* Sr3B6O11F2 [P21]: r2SCAN nearest neighbours (B–O) 1.36 Å, nearest neighbours (Sr–F) 2.43 Å
* Dy2CuB8O16 [P21/c], temperature: 300 K: r2SCAN frequency below which heat is carried in 100 nm grains (50%) 86 cm-1, frequency below which heat is carried in 100 nm grains (90%) 468 cm-1
* BaGa2O3S [Imm2]: r2SCAN largest longitudinal e 0.25 C/m², largest longitudinal d 3.3 pC/N, largest shear d 5.1 pC/N, size of hydrostatic d 0.9 pC/N, largest longitudinal g 45.6 mV m/N, largest thickness coupling k2 0.7 %
* C6H6KNaO7 [P-1], electrons: HSE06+SOC (remark: The electrons are so heavy that they may hop rather than move in bands, which the calculation assumes) Seebeck coefficient at 300 K (doping 1e+18 per cm³) -707 μV/K, Seebeck coefficient at 300 K (doping 1e+19 per cm³) -508 μV/K, Seebeck coefficient at 300 K (doping 1e+20 per cm³) -310 μV/K, Seebeck coefficient at 300 K (doping 1e+21 per cm³) -114 μV/K
* SrSc2O4 [Cmcm]: r2SCAN (remark: without LO-TO splitting) highest zone-center phonon 666 cm-1
* ScOF [P21/c]: r2SCAN mean on site force constant (Sc) 282 N/m, mean on site force constant (O) 221 N/m, mean on site force constant (F) 95 N/m
* monoclinic Cu2SiS3 [Cc], XPS Cu 2p signal, reference: copper, in space group 225: r2SCAN binding energy from the valence band top 932.50 eV, binding energy shift -0.20 eV, initial state part of the shift -1.22 eV, screening part of the shift 1.02 eV
* Sr3SiO [Imma], hole carriers: HSE06+SOC Seebeck coefficient at 600 K (doping 1e+18 per cm³) 499 μV/K, Seebeck coefficient at 600 K (doping 1e+19 per cm³) 314 μV/K, Seebeck coefficient at 600 K (doping 1e+20 per cm³) 150 μV/K, Seebeck coefficient at 600 K (doping 1e+21 per cm³) 49 μV/K